Computed values

polar orthorhombic (Pca21) ZrO2 with Mg on 3.12% of the cation sites and compensating vacancies on 1.56% of the O sites, (001) film at +2% biaxial strain, one quasi-random Zr31MgO63 cell by r2SCAN (remark: not checked against measurements) -> one third of the trace of the static dielectric tensor at fixed strain 28.3, out-of-plane static dielectric constant at fixed strain 30.3, one third of the trace of the optical dielectric tensor 4.93, κ along the long axis a (static, fixed strain) 22.2, clamped static relative permittivity along b 32.3, ε33^S (static, polar axis c) 30.3
a (001) superlattice of perovskite SrTiO3 and LaAlO3, 1 and 1 cation planes in turn, stress-free, space group P4bm, pseudocubic axes a ≤ b, single domain at 0 K and fixed strain by r2SCAN+rVV10 with PBEsol's Born charges and ε∞ (remark: this method missed its lab check; omits the quantum motion that keeps real SrTiO3 non-polar) -> average static permittivity ⟨εs⟩ 54.0, cross-plane static dielectric constant κ 26.7, static dielectric constant along a 67.6, b-axis static k value 67.6, static relative permittivity along the c axis 26.7
polar orthorhombic Hf0.5Zr0.5O2 with Ce substituting for 6.25% of the cations, (001) film, -3% biaxial strain, one Hf15Zr15Ce2O64 SQS by LDA (remark: not checked against measurements) -> one third of the trace of the static dielectric tensor at fixed strain 22.4, out-of-plane static dielectric constant at fixed strain 24.5, one third of the trace of the optical dielectric tensor 5.52, κ along the long axis a (static, fixed strain) 19.4, clamped static relative permittivity along b 23.4, ε33^S (static, polar axis c) 24.5
polar Pca2₁ HfO2 containing La on 6.25% of cation sites together with compensating O-site vacancies on 1.56% of O sites, (111) film, -3% biaxial strain, one Hf30La2O63 SQS by PBEsol (remark: not checked against measurements) -> one third of the trace of the static dielectric tensor at fixed strain 23.3, out-of-plane static dielectric constant at fixed strain 25.9, one third of the trace of the optical dielectric tensor 5.11, κ along the long axis a (static, fixed strain) 20.1, clamped static relative permittivity along b 24.0, ε33^S (static, polar axis c) 25.8
perovskite SrZrO3 with 6 Sr replaced by Ca in a supercell of 8 formula units, single SQS cell clamped at its stress-free shape and volume, P21/m space group, pseudocubic setting with a ≤ b ≤ c, one domain, T = 0 K by r2SCAN+rVV10 with PBEsol's Born charges and ε∞ (remark: this method missed its lab check) -> average static permittivity ⟨εs⟩ 35.1, static dielectric constant along a 44.7, b-axis static k value 32.6, static relative permittivity along the c axis 28.1
monoclinic (P21/c) Hf0.5Zr0.5O2 with La on 3.12% and Ga on 3.12% of cation sites and compensating vacancies on 1.56% of O sites, cell and ions relaxed to zero stress, single Hf15Zr15LaGaO63 SQS cell by r2SCAN+rVV10 -> one third of the trace of the static dielectric tensor at fixed strain 19.1, lowest principal static dielectric constant at constant strain 16.1, middle principal static relative permittivity at fixed strain 20.1, maximum principal static dielectric constant, strain-clamped 21.1
polar orthorhombic (Pca21) HfO2 with Sn on 6.25% of the cation sites, (111) film at +2% biaxial strain, one quasi-random Hf30Sn2O64 cell by PBEsol (remark: not checked against measurements) -> one third of the trace of the static dielectric tensor at fixed strain 24.7, out-of-plane static dielectric constant at fixed strain 22.6, one third of the trace of the optical dielectric tensor 5.12, κ along the long axis a (static, fixed strain) 20.4, clamped static relative permittivity along b 27.2, ε33^S (static, polar axis c) 26.5
anatase TiO2 with 1 Y for Ti and 1 interstitial H in 8 formula units, lowest arrangement found, stress-free, space group P1, the ideal anatase cell's axes a ≤ b, single domain at 0 K and fixed strain by LDA (remark: the same calculation in r2SCAN+rVV10 missed its lab check; functionals disagree over twofold along one direction; the cell is polar, so this may be a frozen ferroelectric's response) -> average static permittivity ⟨εs⟩ 33.8, static dielectric constant along a 34.0, b-axis static k value 44.0, static relative permittivity along the c axis 23.4
polar Pca2₁ ZrO2 containing Cd on 6.25% of cation sites together with compensating O-site vacancies on 3.12% of O sites, cell and ions relaxed to zero stress, single Zr30Cd2O62 SQS cell by PBEsol -> one third of the trace of the static dielectric tensor at fixed strain 25.8, κ along the long axis a (static, fixed strain) 22.6, clamped static relative permittivity along b 27.2, ε33^S (static, polar axis c) 27.7
tetragonal (P42/nmc) phase of ZrO2 doped with Gd on 12.5% of cation sites, with 3.12% of the O sites vacant for charge compensation, cell and ions relaxed to zero stress, single Zr28Gd4O62 SQS cell by HSE06 (remark: the same calculation in r2SCAN+rVV10 missed its lab check; the tetragonal cell is distorted, and is tetragonal only on average; the cell is held, and may deform if free) -> one third of the trace of the static dielectric tensor at fixed strain 35.1, lowest principal static dielectric constant at constant strain 30.5, middle principal static relative permittivity at fixed strain 33.5, maximum principal static dielectric constant, strain-clamped 41.4
tetragonal (P42/nmc) phase of ZrO2 doped with Y on 6.25% of cation sites, with 1.56% of the O sites vacant for charge compensation, coherent with the (001) plane of the polar phase at -1% biaxial strain, in its own most stable orientation, one SQS supercell (Zr30Y2O63) by LDA (remark: the same calculation in r2SCAN+rVV10 missed its lab check) -> one third of the trace of the static dielectric tensor at fixed strain 35.9, clamped static out-of-plane κ for a fourfold axis lying in the film plane 43.6, lowest principal static dielectric constant at constant strain 22.2, middle principal static relative permittivity at fixed strain 40.6, maximum principal static dielectric constant, strain-clamped 45.0
anatase TiO2 with 1 Ta for Ti and 1 N for O in 16 formula units, lowest arrangement found, stress-free, space group Pm, the ideal anatase cell's axes a ≤ b, single domain at 0 K and fixed strain by LDA (remark: the same calculation in r2SCAN+rVV10 missed its lab check) -> average static permittivity ⟨εs⟩ 44.7, static dielectric constant along a 51.2, b-axis static k value 55.9, static relative permittivity along the c axis 26.9
polar orthorhombic (Pca21) ZrO2 with Ga on 6.25% of the cation sites and Nb on 6.25% of the cation sites, stress-free, one quasi-random Zr28Ga2Nb2O64 cell by LDA -> one third of the trace of the static dielectric tensor at fixed strain 25.8, κ along the long axis a (static, fixed strain) 21.4, clamped static relative permittivity along b 28.2, ε33^S (static, polar axis c) 27.9
perovskite KNbO3, (001) film at -1% biaxial strain, space group Cm, pseudocubic axes a ≤ b, single domain at 0 K and fixed strain by PBEsol (remark: the same calculation in r2SCAN+rVV10 missed its lab check; functionals give different space groups; the cell is polar, so this may be a frozen ferroelectric's response) -> average static permittivity ⟨εs⟩ 102, static k value in the film thickness direction 21.6, static dielectric constant along a 142, b-axis static k value 142, static relative permittivity along the c axis 21.6
tetragonal (P42/nmc) HfO2 with Gd on 6.25% of the cation sites and compensating vacancies on 1.56% of the O sites, clamped to the polar phase's (111) plane at +2% biaxial strain, in its own lowest orientation, one quasi-random Hf30Gd2O63 cell by LDA (remark: the same calculation in r2SCAN+rVV10 missed its lab check; the tetragonal cell is distorted, and is tetragonal only on average) -> one third of the trace of the static dielectric tensor at fixed strain 26.2, static permittivity normal to the film at fixed strain, with its fourfold axis at about 55° to the film's normal 23.3, lowest principal static dielectric constant at constant strain 20.2, middle principal static relative permittivity at fixed strain 26.9, maximum principal static dielectric constant, strain-clamped 31.5
Lu/Ta co-substituted Hf0.5Zr0.5O2 (monoclinic, P21/c) with cation fractions of 12.5% and 12.5%, respectively, cell and ions relaxed to zero stress, single Hf12Zr12Lu4Ta4O64 SQS cell by LDA -> one third of the trace of the static dielectric tensor at fixed strain 18.9, lowest principal static dielectric constant at constant strain 15.3, middle principal static relative permittivity at fixed strain 19.7, maximum principal static dielectric constant, strain-clamped 21.8
polar orthorhombic Hf0.5Zr0.5O2 with Ti substituting for 6.25% of the cations, (111) film, 0% biaxial strain, one Hf15Zr15Ti2O64 SQS by r2SCAN+rVV10 (remark: not checked against measurements) -> one third of the trace of the static dielectric tensor at fixed strain 25.2, out-of-plane static dielectric constant at fixed strain 24.9, one third of the trace of the optical dielectric tensor 5.02, κ along the long axis a (static, fixed strain) 21.7, clamped static relative permittivity along b 27.4, ε33^S (static, polar axis c) 26.5
P21/c monoclinic phase of ZrO2 with Gd dopants at 6.25% of cation sites and charge-neutralizing O vacancies at 1.56% of sites, coherent with the (111) plane of the polar phase at +3% biaxial strain, in its own most stable orientation, one SQS supercell (Zr30Gd2O63) by r2SCAN (remark: not checked against measurements) -> one third of the trace of the static dielectric tensor at fixed strain 21.5, static permittivity normal to the film at fixed strain, with its long axis at about 55° to the film's normal, its twofold axis at about 55° to the film's normal and the normal within its obtuse angle 21.5, one third of the trace of the optical dielectric tensor 4.89, lowest principal static dielectric constant at constant strain 17.9, middle principal static relative permittivity at fixed strain 22.5, maximum principal static dielectric constant, strain-clamped 24.2
cation-codoped polar orthorhombic Hf0.5Zr0.5O2 containing Y (6.25% of cation sites) and Ta (6.25% of cation sites), (001) film, 0% biaxial strain, one Hf14Zr14Y2Ta2O64 SQS by PBEsol (remark: not checked against measurements) -> one third of the trace of the static dielectric tensor at fixed strain 24.8, out-of-plane static dielectric constant at fixed strain 25.1, one third of the trace of the optical dielectric tensor 5.34, κ along the long axis a (static, fixed strain) 21.8, clamped static relative permittivity along b 27.6, ε33^S (static, polar axis c) 25.1
anatase-phase TiO2, (100)-oriented film under 0% biaxial strain, space group I41/amd, axes of the ideal anatase cell, single domain, 0 K, constant strain by PBEsol (remark: the same calculation in r2SCAN+rVV10 missed its lab check) -> average static permittivity ⟨εs⟩ 51.9, static k value in the film thickness direction 63.1, static dielectric constant along a 63.1, b-axis static k value 63.1, static relative permittivity along the c axis 29.6
6.25 cat.% Y-doped tetragonal ZrO2 (P42/nmc) with 1.56% compensating plus 1.56% uncompensated vacancies on the O sites, cell and ions relaxed to zero stress, single Zr30Y2O62 SQS cell by PBEsol (remark: the same calculation in r2SCAN+rVV10 missed its lab check) -> one third of the trace of the static dielectric tensor at fixed strain 41.5, lowest principal static dielectric constant at constant strain 23.5, middle principal static relative permittivity at fixed strain 47.8, maximum principal static dielectric constant, strain-clamped 53.0
polar Pca2₁ Hf0.5Zr0.5O2 containing Ca on 3.12% of cation sites together with compensating O-site vacancies on 1.56% of O sites, (001) film, +1% biaxial strain, one Zr16Hf15CaO63 SQS by r2SCAN+rVV10 (remark: not checked against measurements) -> one third of the trace of the static dielectric tensor at fixed strain 24.0, out-of-plane static dielectric constant at fixed strain 25.5, one third of the trace of the optical dielectric tensor 4.83, κ along the long axis a (static, fixed strain) 20.7, clamped static relative permittivity along b 25.9, ε33^S (static, polar axis c) 25.5
polar Pca2₁ Hf0.5Zr0.5O2 containing Mg on 3.12% of cation sites together with compensating O-site vacancies on 1.56% of O sites, (111) film, +1% biaxial strain, one Zr16Hf15MgO63 SQS by r2SCAN+rVV10 (remark: not checked against measurements) -> one third of the trace of the static dielectric tensor at fixed strain 24.0, out-of-plane static dielectric constant at fixed strain 23.5, one third of the trace of the optical dielectric tensor 4.82, κ along the long axis a (static, fixed strain) 20.4, clamped static relative permittivity along b 25.6, ε33^S (static, polar axis c) 25.9
anatase-type TiO2 doped with 2 Ti-site Al and 2 O-site F per 8 formula units, lowest-energy arrangement identified, zero stress, space group P2221, ideal anatase setting with a ≤ b, monodomain, clamped (constant-strain) response at 0 K by PBEsol (remark: the same calculation in r2SCAN+rVV10 missed its lab check) -> average static permittivity ⟨εs⟩ 31.9, static dielectric constant along a 40.3, b-axis static k value 40.3, static relative permittivity along the c axis 15.0
monoclinic Hf0.5Zr0.5O2 (P21/c), coherent with the (111) plane of the polar phase at -1% biaxial strain, in its own most stable orientation, one SQS supercell (Hf16Zr16O64) by LDA (remark: not checked against measurements; the monoclinic phase is strongly distorted) -> one third of the trace of the static dielectric tensor at fixed strain 21.8, strain-clamped static permittivity along the film normal, long axis at ~55° and twofold axis at ~55° to the normal, normal within its acute angle 20.6, one third of the trace of the optical dielectric tensor 5.12, lowest principal static dielectric constant at constant strain 16.1, middle principal static relative permittivity at fixed strain 21.3, maximum principal static dielectric constant, strain-clamped 28.0
tetragonal (P42/nmc) phase of ZrO2 doped with Sc on 6.25% of cation sites, with 1.56% of the O sites vacant for charge compensation, coherent with the (111) plane of the polar phase at -3% biaxial strain, in its own most stable orientation, one SQS supercell (Zr30Sc2O63) by PBEsol (remark: the same calculation in r2SCAN+rVV10 missed its lab check; the tetragonal cell is distorted, and is tetragonal only on average) -> one third of the trace of the static dielectric tensor at fixed strain 28.3, static permittivity normal to the film at fixed strain, with its fourfold axis at about 55° to the film's normal 30.0, lowest principal static dielectric constant at constant strain 18.7, middle principal static relative permittivity at fixed strain 29.4, maximum principal static dielectric constant, strain-clamped 36.9
P21/c monoclinic phase of Hf0.5Zr0.5O2 with Be dopants at 3.12% of cation sites and charge-neutralizing O vacancies at 1.56% of sites, coherent with the (001) plane of the polar phase at -2% biaxial strain, in its own most stable orientation, one SQS supercell (Zr16Hf15BeO63) by LDA (remark: not checked against measurements) -> one third of the trace of the static dielectric tensor at fixed strain 17.6, static ε^S33 in the film frame, long axis along the normal and twofold axis in the plane 15.3, one third of the trace of the optical dielectric tensor 5.11, lowest principal static dielectric constant at constant strain 15.1, middle principal static relative permittivity at fixed strain 18.5, maximum principal static dielectric constant, strain-clamped 19.1
HfO2 in the tetragonal P42/nmc phase with 6.25% aluminum and 6.25% tantalum substitution on the cation sublattice, coherent with the (001) plane of the polar phase at -2% biaxial strain, in its own most stable orientation, one SQS supercell (Hf28Al2Ta2O64) by PBEsol (remark: the same calculation in r2SCAN+rVV10 missed its lab check; the tetragonal cell is distorted, and is tetragonal only on average) -> one third of the trace of the static dielectric tensor at fixed strain 24.1, static dielectric constant ε33 along the film normal (fixed strain, 4-fold axis along the normal) 18.0, lowest principal static dielectric constant at constant strain 18.0, middle principal static relative permittivity at fixed strain 23.5, maximum principal static dielectric constant, strain-clamped 30.9
P21/c monoclinic phase of Hf0.5Zr0.5O2 with Sc dopants at 12.5% of cation sites and charge-neutralizing O vacancies at 3.12% of sites, coherent with the (001) plane of the polar phase at 0% biaxial strain, in its own most stable orientation, one SQS supercell (Hf14Zr14Sc4O62) by r2SCAN+rVV10 (remark: not checked against measurements) -> one third of the trace of the static dielectric tensor at fixed strain 17.7, static ε^S33 in the film frame, long axis along the normal and twofold axis in the plane 15.6, one third of the trace of the optical dielectric tensor 4.65, lowest principal static dielectric constant at constant strain 15.2, middle principal static relative permittivity at fixed strain 18.8, maximum principal static dielectric constant, strain-clamped 19.0
tetragonal (P42/nmc) ZrO2 with Ge on 6.25% of the cation sites, with the dopants filling adjacent cation planes in turn, normal to the polar phase's c axis, stress-free, Zr30Ge2O64 cell by LDA (remark: the same calculation in r2SCAN+rVV10 missed its lab check) -> one third of the trace of the static dielectric tensor at fixed strain 33.0, lowest principal static dielectric constant at constant strain 23.6, middle principal static relative permittivity at fixed strain 35.0, maximum principal static dielectric constant, strain-clamped 40.5
6.25 cat.% La-doped tetragonal Hf0.5Zr0.5O2 (P42/nmc) with 1.56% compensating plus 3.12% uncompensated vacancies on the O sites, cell and ions relaxed to zero stress, single Hf15Zr15La2O61 SQS cell by r2SCAN (remark: the same calculation in r2SCAN+rVV10 missed its lab check; the tetragonal cell is distorted, and is tetragonal only on average) -> one third of the trace of the static dielectric tensor at fixed strain 35.3, lowest principal static dielectric constant at constant strain 23.1, middle principal static relative permittivity at fixed strain 37.7, maximum principal static dielectric constant, strain-clamped 45.0
6.25 cat.% La-doped tetragonal HfO2 (P42/nmc) with 1.56% compensating plus 1.56% uncompensated vacancies on the O sites, cell and ions relaxed to zero stress, single Hf30La2O62 SQS cell by r2SCAN (remark: the same calculation in r2SCAN+rVV10 missed its lab check; the tetragonal cell is distorted, and is tetragonal only on average) -> one third of the trace of the static dielectric tensor at fixed strain 32.6, lowest principal static dielectric constant at constant strain 26.2, middle principal static relative permittivity at fixed strain 31.8, maximum principal static dielectric constant, strain-clamped 39.7